Simulation summary

The band of the antisymmetric Hf-Cl stretch of Cl bonded to Hf (2 modes per cell) at the reacting site after the step O-H* + HfCl4 → O-HfCl3* + HCl on dried amorphous SiO2 slab with a free OH coverage of 1.4 per nm² and strained Si exposed at the surface (slab model with a cell area of 1.5 nm²) was studied in PBEsol (remark: such values missed their lab check in r2SCAN+rVV10; one small patch, and a learned potential made the glass; the product may have lower forms), where its harmonic wavenumber (intensity-weighted mean) equals 393 cm-1.

The band of the skeletal bend at N bonded to two C and Hf (mixed with the skeletal bend at Hf bonded to three N and O; 2 modes per cell) at the reacting site after the step O-H* + Hf(NEtMe)4 → O-Hf(NEtMe)3* + HNEtMe on Si(100)-(2×1):H,OH (one of each per dimer, OH at the same end of every dimer in a row) (slab model with a cell area of 1.2 nm²) was studied in r2SCAN+rVV10 (remark: the product may have lower forms), where its harmonic wavenumber (intensity-weighted mean) equals 436 cm-1 and its harmonic wavenumber with D in place of H equals 395 cm-1.